First-principles data

When rhombohedral antimony tritelluride (R-3m, No. 166) is calculated with rVV10, the formation energy from the elements is -0.1 eV/atom. Measurements on it find a formation enthalpy of -56.5 kJ/mol, or -0.117 eV/atom (rhombohedral, 298 K).
When fcc nickel is calculated with revTPSS, the net magnetization is 0.7 μB/atom. As measured, it has a saturation moment per atom of 0.6 μB (fcc).
We ran r2SCANh on caesium metavanadate (Pbcm, No. 57) (at the r²SCAN equilibrium geometry) and found that its theoretical direct gap E_g^dir is 4.40 eV.
We ran OFR2 on antifluorite beryllium carbide and found that its lattice parameter a is 4.345 angstrom. Experiment gives it a = 4.342 Å (fluorite type).
When wolframite-type MgWO4 (P2/c) is calculated with revPBE, the formation energy from the elements is -2.3 eV/atom. As measured, it has a formation enthalpy of -1516 kJ/mol (298 K).
When GdAg2 (I4/mmm) is calculated with optB86b-vdW, the formation energy from the elements is -0.3 eV/atom.
We ran PBEsol on bismuth copper oxyselenide (P4/nmm, No. 129) and found that its formation energy from the elements is -0.7 eV/atom.
When Ba6SbB3S12 (P2_1/c, No. 14) is calculated with HSE06+D3, the theoretical direct gap E_g^dir is 3.32 eV.